With vdW-DF2, we obtain for Er3Al5O12 in Ia-3d a speed of sound for longitudinal waves of 7.10 km s⁻¹, a transverse acoustic velocity of 4.15 km s⁻¹ and a ΘD of 610 K. Experiment gives it a Debye temperature of 630 K. Calculations on B1 NaI with vdW-DF-cx yield a speed of sound for longitudinal waves of 2.81 km s⁻¹, a transverse acoustic velocity of 1.61 km s⁻¹ and a ΘD of 162 K. Measurements on it find a longitudinal speed of sound of 2.731 km/s (NaCl structure, polycrystal, derived from elastic constants and density, VRH average), a transverse speed of sound of 1.518 km/s (NaCl structure, polycrystal, derived from elastic constants and density, VRH average) and a Debye temperature of 164 K (rocksalt, calorimetric, low-temperature limit).